First-principles data

Sc3Ru2Al(110) (space group P4/mmm) (film 4.6 angstroms in thickness) was studied in DFT-PBEsol, where its surface energy per unit area equals 1.78 J m⁻².